Computed values

HSE06 gives In2Li2S3Se (C2, monoclinic) a formation energy of -1.06 eV per atom.